Q: What does r²SCAN+SOC give for the (100) surface of YInGaN3 (space group P21) (10.6 Å film)?
A: The ionization energy is 5.86 eV.